Computed values

Q: What does PBEsol ΔSCF on r²SCAN+rVV10 geometries give for an Al atom (bonded to O and 2 C, and to Ge of the surface) of intact adsorbed AlMe2(OiPr) on p(2×2) asymmetric-dimer reconstruction of clean Ge(100) (at a coverage of 0.78/nm²) (remark: not checked against measurements)?
A: The Al 2p3/2 BE shift from Al coordinated to O and 2 C in dimethylaluminum isopropoxide (DMAI) vapor is -1.87 eV.

Task: estimate the LDA on r²SCAN+rVV10 geometries result for a shorted capacitor of tetragonal (P42/nmc) ZrO2 (100) between O-ended IrO2(100) electrodes (8 cation planes thick, clamped to the polar phase's lattice, pseudocubic indices, fourfold axis in the plane along the polar phase's long axis, rutile IrO2 strained to fit the film, single domain) (remark: the same calculation in HSE06 missed its lab check).
Answer: n-type Schottky barrier height ΦBn (mean of the two interfaces) 1.98 eV and EF − E_VBM (mean of both interfaces) 1.94 eV

Task: estimate the harmonic transition-state theory on r²SCAN+rVV10//rev-vdW-DF2 result for the reaction Hf(N(CH3)2)CpN* + H* → HfCpN* + HN(CH3)2* on Hf/N-terminated HfN(100) (remark: the same calculation in rev-vdW-DF2 missed its lab check on barriers; the saddle is only one stage's, and another may be higher; DFT didn't follow the whole path).
Answer: log10 of the forward rate constant in s⁻¹ at 200 °C, per site at unit coverages -12.6, log10 of the forward rate constant in s⁻¹ at 300 °C, per site at unit coverages -7.9, log10 of the forward rate constant in s⁻¹ at 400 °C, per site at unit coverages -4.6 and log10 of the reverse rate constant in s⁻¹ at 300 °C, per site at unit coverages 7.1

Task: estimate the DD-r²SCAN result for interstitial zirconium in monoclinic zirconium dioxide (P21/c) (overall spin moment 0 μB when the defect charge is +4, 1 μB when it is +3) (remark: an unsure charge correction; such values missed their lab check).
Answer: 0 K emission peak width (FWHM) for capture of a CBM electron by the +4 charge state 0.53 eV

Q: What does r²SCAN+rVV10//rev-vdW-DF2 give for the reaction Rh(EtCp)(chd)* + O* → Rh(chd)* + cyclo[C(CH2CH3)(O)CHCHCHCH]* on Rh(211) precovered with 7.9 O per nm² (1.78 nm² cell, chd: 1,3-cyclohexadiene) (remark: the same calculation in rev-vdW-DF2 missed its lab check on clean surfaces' barriers; the layer rearranges into a higher form than its reference, and a lower one may exist; an adsorbate's ring lies on the surface, and has nearly left its metal; the surface itself rearranges; DFT didn't follow the whole path; the slab's lower magnetic state isn't used)?
A: The reaction barrier referenced to the separately adsorbed reactants is 1.68 eV.

Q: What does DFT (r2SCAN) give for a substitutional niobium impurity in diamond (carbon) (overall spin moment 1 μB when the defect charge is 0, 2 μB when it is -1) (remark: this method missed its lab check)?
A: The E(−/0) - E_VBM is 3.08 eV and the E_CBM - E(−/0) is 1.28 eV.

Q: What does PBE0-D3(BJ)/SMD//B3LYP-D4 give for the wet-etch reaction in which NH2O⁻(aq) breaks the Si-Si bond of silicon native oxide modeled as a SiH(OSiH3)(SiH3)-SiH3 cluster (3 extra explicit H2O, [etchant] = 1 M, associative pathway) (remark: this method missed its lab check)?
A: The activation free energy ΔG‡ from the isolated reactants to TS1 at 25 °C (H transfer with formation of the Si-O bond) is 17.4 kJ mol⁻¹, the G_rel of the 1st intermediate (adduct, T = 25 °C, referenced to separated reactants) is -14.3 kJ mol⁻¹, the free energy of the Si–Si cleavage transition state TS2 at 25 °C relative to the reactants at infinite separation is 35.7 kJ mol⁻¹, the relative free energy of the bond-cleaved second intermediate bearing a new group on its center (25 °C, sum of isolated reactants set to zero) is 19.2 kJ mol⁻¹, the ΔG(separated reactants → H-transfer TS3) at 25 °C is 43.3 kJ mol⁻¹ and the free energy of the product complex with respect to the isolated reactants at 25 °C is -81.8 kJ mol⁻¹.

Task: estimate the optB86b-vdW on r²SCAN geometries result for calcium diffusing by the vacancy mechanism in RuTi (Pm-3m) (on the Ti sublattice, in a pair with one Ti vacancy) (remark: not checked against measurements; an upper bound; activation energies built on it missed their lab check).
Answer: Em (3D) 2.51 eV and highest transition-state energy among the impurity hops, referenced to the ground-state impurity–vacancy complex 1.43 eV